Within PET-MAD-S 1.6 (machine-learned potential), triclinic Ga$_6$N$_2$P$_2$SbAs [P1] is found to have a G$_H$ of 52.46 GPa, an aggregate Young's modulus Y (VRH) of 131.4 GPa, a Poisson's ratio (Hill) of 0.253, a H$_V$ (empirical estimate) of 7.921 GPa, a v$_L$ (polycrystal) of 5.461 km s⁻¹ and a polycrystalline transverse sound velocity of 3.140 km s⁻¹.
Within PET-OMat-S (machine-learned potential), rhombohedral In$_4$GaN$_2$Sb$_3$ [R3m] is found to have a G$_H$ of 13.32 GPa, an aggregate Young's modulus Y (VRH) of 36.46 GPa, an elastic constant C$_{11}$ of 56.93 GPa, an elastic constant C$_{12}$ of 36.14 GPa, an elastic constant C$_{13}$ of 35.93 GPa and an elastic constant C$_{33}$ of 94.74 GPa.
Within DFT (PBEsol), monoclinic In$_4$As$_2$NP [Cm] is found to have a G$_H$ of 25.81 GPa, an aggregate Young's modulus Y (VRH) of 68.60 GPa, a maximum zone-centre vibrational frequency of the computational cell of 451.8 1/cm, an energy of mixing ΔE$_{mix}$ (reference states: In$_4$N$_3$P and In$_4$As$_3$P, both in space group Cm) of 82.11 meV per atom, a Poisson's ratio (Hill) of 0.329 and a H$_V$ (empirical estimate) of 3.897 GPa.
Li2CaOTe [P4/mmm] was studied in SevenNet-l3i5 (machine-learned potential), where its G$_H$ equals 30.47 GPa, its aggregate Young's modulus Y (VRH) equals 76.39 GPa, its elastic constant C$_{11}$ equals 73.50 GPa, its elastic constant C$_{12}$ equals 45.74 GPa, its elastic constant C$_{13}$ equals 28.47 GPa and its elastic constant C$_{33}$ equals 114.7 GPa.
Within PET-MAD-S 1.6 (machine-learned potential), monoclinic Ca$_2$N$_2$Se [C2/c] is found to have a G$_H$ of 28.70 GPa, an aggregate Young's modulus Y (VRH) of 72.17 GPa, a maximum zone-centre vibrational frequency of the computational cell of 1623 1/cm, a Poisson's ratio (Hill) of 0.257, a v$_L$ (polycrystal) of 5.149 km s⁻¹ and a polycrystalline transverse sound velocity of 2.944 km s⁻¹.
rhombohedral In$_5$Al$_2$P$_7$ [R3m] was studied in PET-OMat-S (machine-learned potential), where its G$_H$ equals 34.61 GPa, its aggregate Young's modulus Y (VRH) equals 88.06 GPa, its elastic constant C$_{11}$ equals 116.1 GPa, its elastic constant C$_{12}$ equals 41.67 GPa, its elastic constant C$_{13}$ equals 33.66 GPa and its elastic constant C$_{33}$ equals 129.0 GPa.
orthorhombic dicalcium aluminate [Fmmm] was studied in SevenNet-l3i5 (machine-learned potential), where its G$_H$ equals 65.28 GPa, its aggregate Young's modulus Y (VRH) equals 167.0 GPa, its Poisson's ratio (Hill) equals 0.279, its v$_L$ (polycrystal) equals 7.954 km s⁻¹, its polycrystalline transverse sound velocity equals 4.402 km s⁻¹ and its Debye characteristic temperature from elastic data equals 642.7 K.
Within SevenNet-0 (machine-learned potential), triclinic ZnCd$_2$Al$_2$Se$_6$ [P1] is found to have a G$_H$ of 15.06 GPa, an aggregate Young's modulus Y (VRH) of 38.25 GPa, a maximum zone-centre vibrational frequency of the computational cell of 324.5 1/cm, an energy of mixing ΔE$_{mix}$ (reference states: Zn$_3$Al$_2$Se$_6$ and Cd$_3$Al$_2$Se$_6$, both in space group R3) of 1.458 meV per atom, a Poisson's ratio (Hill) of 0.270 and a v$_L$ (polycrystal) of 3.248 km s⁻¹.
Within PET-OMat-S (machine-learned potential), rhombohedral ZrTaFeAl$_3$ [R3m] is found to have a G$_H$ of 77.71 GPa, an aggregate Young's modulus Y (VRH) of 195.4 GPa, an elastic constant C$_{11}$ of 230.3 GPa, an elastic constant C$_{12}$ of 86.12 GPa, an elastic constant C$_{13}$ of 86.47 GPa and an elastic constant C$_{33}$ of 228.1 GPa.
trigonal Mo$_4$S$_3$Se$_3$Te$_2$ [P3m1] was studied in rVV10, where its G$_H$ equals 29.99 GPa, its aggregate Young's modulus Y (VRH) equals 73.91 GPa, its elastic constant C$_{11}$ equals 139.7 GPa, its elastic constant C$_{12}$ equals 8.52 GPa, its elastic constant C$_{13}$ equals 23.02 GPa and its elastic constant C$_{33}$ equals 54.96 GPa.
trigonal CaSnTeO$_6$ [P312] was studied in PET-MAD-S 1.6 (machine-learned potential), where its G$_H$ equals 54.79 GPa, its aggregate Young's modulus Y (VRH) equals 139.9 GPa, its elastic constant C$_{11}$ equals 250.1 GPa, its elastic constant C$_{12}$ equals 115.6 GPa, its elastic constant C$_{13}$ equals 53.09 GPa and its elastic constant C$_{33}$ equals 109.0 GPa.
Within MACE-MPA-0 (machine-learned potential), Mn4ZnGa3Ge4 [Amm2] is found to have a G$_H$ of 49.54 GPa, an aggregate Young's modulus Y (VRH) of 125.5 GPa, a maximum zone-centre vibrational frequency of the computational cell of 215.8 1/cm, an energy of mixing ΔE$_{mix}$ (reference states: MnGaGe and MnZnGe, both in space group I4/mmm) of 3.765 meV per atom, a Poisson's ratio (Hill) of 0.266 and a v$_L$ (polycrystal) of 4.630 km s⁻¹.
Within MACE-MPA-0 (machine-learned potential), triclinic NaSr$_2$InI$_4$Br$_2$ [P1] is found to have a G$_H$ of 4.76 GPa, an aggregate Young's modulus Y (VRH) of 12.94 GPa, a maximum zone-centre vibrational frequency of the computational cell of 144.6 1/cm, an energy of mixing ΔE$_{mix}$ (reference states: NaSr$_2$InBr$_6$ and NaSr$_2$InI$_6$, both in space group R3) of 7.080 meV per atom, a Poisson's ratio (Hill) of 0.359 and a v$_L$ (polycrystal) of 2.410 km s⁻¹.
Within rev-vdW-DF2, rhombohedral Sb$_4$Se$_3$ [R-3m] is found to have a G$_H$ of 21.99 GPa, an aggregate Young's modulus Y (VRH) of 55.52 GPa, an elastic constant C$_{11}$ of 82.74 GPa, an elastic constant C$_{12}$ of 26.70 GPa, an elastic constant C$_{13}$ of 27.28 GPa and an elastic constant C$_{33}$ of 42.05 GPa.
tetragonal YGa$_2$AlN$_4$ [I-4] was studied in PET-MAD-S 1.6+D3(BJ) (machine-learned potential), where its G$_H$ equals 68.18 GPa, its aggregate Young's modulus Y (VRH) equals 180.5 GPa, its elastic constant C$_{11}$ equals 243.9 GPa, its elastic constant C$_{12}$ equals 133.8 GPa, its elastic constant C$_{13}$ equals 149.5 GPa and its elastic constant C$_{33}$ equals 190.5 GPa.
Within DFT (PBEsol), rhombohedral CsLi$_2$LaI$_6$ [R3] is found to have a G$_H$ of 4.87 GPa, an aggregate Young's modulus Y (VRH) of 12.97 GPa, an elastic constant C$_{11}$ of 23.68 GPa, an elastic constant C$_{12}$ of 12.70 GPa, an elastic constant C$_{13}$ of 7.30 GPa and an elastic constant C$_{33}$ of 16.83 GPa.
monoclinic KLiCdS$_2$ [P2/c] was studied in DFT (PBEsol), where its G$_H$ equals 7.48 GPa, its aggregate Young's modulus Y (VRH) equals 19.26 GPa, its Poisson's ratio (Hill) equals 0.288, its v$_L$ (polycrystal) equals 2.934 km s⁻¹ and its polycrystalline transverse sound velocity equals 1.601 km s⁻¹.
Within PET-MAD-S 1.6 (machine-learned potential), orthorhombic Al$_4$P$_3$As [Amm2] is found to have a G$_H$ of 45.34 GPa, an aggregate Young's modulus Y (VRH) of 113.5 GPa, a Poisson's ratio (Hill) of 0.252, a H$_V$ (empirical estimate) of 6.846 GPa, a v$_L$ (polycrystal) of 7.098 km s⁻¹ and a polycrystalline transverse sound velocity of 4.088 km s⁻¹.
Within DFT (PBEsol), tetragonal silver aluminum selenide [P4$_2$/m] is found to have a G$_H$ of 5.05 GPa, an aggregate Young's modulus Y (VRH) of 13.15 GPa, an elastic constant C$_{11}$ of 16.61 GPa, an elastic constant C$_{12}$ of 5.59 GPa and an elastic constant C$_{13}$ of 4.35 GPa.
Mg4SnGeO8 [F-43m] was studied in MACE-MPA-0 (machine-learned potential), where its G$_H$ equals 79.30 GPa, its aggregate Young's modulus Y (VRH) equals 203.1 GPa, its elastic constant C$_{11}$ equals 230.9 GPa, its elastic constant C$_{12}$ equals 116.1 GPa, its elastic constant C$_{44}$ equals 98.47 GPa and its Poisson's ratio (Hill) equals 0.281.
Within PET-OMAD-S (machine-learned potential), trigonal Sc$_2$Cu$_2$GeSn [P3m1] is found to have a G$_H$ of 64.47 GPa, an aggregate Young's modulus Y (VRH) of 158.7 GPa, an elastic constant C$_{11}$ of 193.1 GPa, an elastic constant C$_{12}$ of 80.34 GPa, an elastic constant C$_{13}$ of 47.58 GPa and an elastic constant C$_{33}$ of 158.9 GPa.
B2Al2NAsP2 [C2] was studied in DFT (PBEsol), where its G$_H$ equals 81.59 GPa, its aggregate Young's modulus Y (VRH) equals 204.4 GPa, its maximum zone-centre vibrational frequency of the computational cell equals 846.4 1/cm, its energy of mixing ΔE$_{mix}$ (reference states: B$_2$Al$_2$NP$_3$ and B$_2$Al$_2$NAs$_3$, both in space group C2) equals -19.16 meV per atom, its Poisson's ratio (Hill) equals 0.252 and its v$_L$ (polycrystal) equals 8.444 km s⁻¹.
tetragonal LaGe$_2$TaO$_8$ [I-4] was studied in PET-MAD-S 1.6 (machine-learned potential), where its G$_H$ equals 65.23 GPa, its aggregate Young's modulus Y (VRH) equals 176.0 GPa, its elastic constant C$_{11}$ equals 337.8 GPa, its elastic constant C$_{12}$ equals 172.5 GPa, its elastic constant C$_{13}$ equals 132.1 GPa and its elastic constant C$_{33}$ equals 241.8 GPa.
orthorhombic Nb$_3$C [Cmcm] was studied in PET-OMat-S (machine-learned potential), where its G$_H$ equals 81.45 GPa, its aggregate Young's modulus Y (VRH) equals 217.3 GPa, its Poisson's ratio (Hill) equals 0.334, its v$_L$ (polycrystal) equals 6.308 km s⁻¹, its polycrystalline transverse sound velocity equals 3.148 km s⁻¹ and its Debye characteristic temperature from elastic data equals 429.4 K.
Within PET-OMAD-S (machine-learned potential), cubic magnesium iron hydride [Fm-3m] (pressurized to 20 GPa) is found to have a G$_H$ of 101.8 GPa, an aggregate Young's modulus Y (VRH) of 247.9 GPa, an elastic constant C$_{11}$ of 297.5 GPa, an elastic constant C$_{12}$ of 70.51 GPa, an elastic constant C$_{44}$ of 94.66 GPa and a Poisson's ratio (Hill) of 0.217.
Within DFT (PBEsol), monoclinic Ga$_3$AlP$_3$N [Pm] is found to have a G$_H$ of 56.88 GPa, an aggregate Young's modulus Y (VRH) of 143.5 GPa, a maximum zone-centre vibrational frequency of the computational cell of 522.7 1/cm, an energy of mixing ΔE$_{mix}$ (reference states: Ga$_3$AlP$_4$ and Ga$_3$AlN$_4$, both in space group Pm) of 112.7 meV per atom, a Poisson's ratio (Hill) of 0.262 and a H$_V$ (empirical estimate) of 8.589 GPa.
Ba2SrHf2O7 [I4/mmm] was studied in DFT (PBEsol), where its G$_H$ equals 73.10 GPa, its aggregate Young's modulus Y (VRH) equals 185.9 GPa, its elastic constant C$_{11}$ equals 288.2 GPa, its elastic constant C$_{12}$ equals 64.67 GPa and its elastic constant C$_{13}$ equals 69.78 GPa.
tetragonal AuCu$_4$ [I4/m] was studied in EAM (force field), where its G$_H$ equals 19.07 GPa, its aggregate Young's modulus Y (VRH) equals 53.88 GPa, its elastic constant C$_{11}$ equals 129.8 GPa, its elastic constant C$_{12}$ equals 85.81 GPa, its elastic constant C$_{13}$ equals 95.85 GPa and its elastic constant C$_{33}$ equals 114.2 GPa.
C15 ZrCr2 [Fd-3m] was studied in PET-OMAD-S (machine-learned potential), where its G$_H$ equals 30.10 GPa, its aggregate Young's modulus Y (VRH) equals 85.19 GPa, its elastic constant C$_{11}$ equals 203.9 GPa, its elastic constant C$_{12}$ equals 148.4 GPa, its elastic constant C$_{44}$ equals 31.78 GPa and its Poisson's ratio (Hill) equals 0.415.
rhombohedral Sc$_4$Au$_3$In [R-3m] was studied in PET-OMat-S (machine-learned potential), where its G$_H$ equals 30.47 GPa, its aggregate Young's modulus Y (VRH) equals 82.15 GPa, its elastic constant C$_{11}$ equals 139.4 GPa, its elastic constant C$_{12}$ equals 75.84 GPa, its elastic constant C$_{13}$ equals 56.73 GPa and its elastic constant C$_{33}$ equals 153.1 GPa.
CuAu-ordered AlGaN$_2$ was studied in r2SCAN meta-GGA, where its G$_H$ equals 117.3 GPa, its aggregate Young's modulus Y (VRH) equals 294.7 GPa, its maximum zone-centre vibrational frequency of the computational cell equals 721.3 1/cm, its energy of mixing ΔE$_{mix}$ (reference states: GaN and AlN, both in space group F-43m) equals 0.868 meV per atom, its Poisson's ratio (Hill) equals 0.257 and its v$_L$ (polycrystal) equals 8.688 km s⁻¹.
Within DFT-LDA, Ge4SSeTe2 [R-3m, #166] is found to have a G$_H$ of 49.63 GPa, an aggregate Young's modulus Y (VRH) of 118.4 GPa, an elastic constant C$_{11}$ of 127.2 GPa, an elastic constant C$_{12}$ of 27.08 GPa, an elastic constant C$_{13}$ of 41.32 GPa and an elastic constant C$_{33}$ of 104.9 GPa.